Calculated properties

Calculations on a Ga atom (bonded to 5 O; 3.58 Å from the defect) at an O vacancy (charge 0; the missing O was bonded to 3 In; nearest metals In at 1.7 Å, In at 2.1 Å, In at 2.4 Å, Ga at 2.9 Å and Ga at 3.5 Å) in amorphous InGaZnO4 (cooled at 3 K/ps) with LAK on r2SCAN geometries (remark: such values missed their lab check; a learned potential made the glass; the sign means little, as η is near 1) yield a quadrupole coupling C_Q of ⁷¹Ga of -7.3 MHz.